## CH3CHCH2(ads) → CH3CCH2(ads) + H(ads) on the Mo(110) surface
optB88-vdW//rev-vdW-DF2 results
remark: not checked against measurements
reaction energy (each species adsorbed separately): -0.46 eV